When Bi4Cu2Te in R-3m, rhombohedral is calculated with r2SCAN+rVV10, the magnetic moment per atom is 0.00 μB per atom.
When Al4B6O15 in R3 is calculated with DD-RSH-CAM, the calculated E_g^dir − E_g (DD-RSH-CAM) is 0.19 eV.
We ran DFT (PBEsol) on Mo3C in P4/nmm and found that its magnetic moment per atom is 0.00 μB per atom.
When Cu3Er3Sb4 in I-43d, cubic is calculated with r2SCAN meta-GGA, the shear modulus is 56 GPa and the tensile modulus is 138 GPa.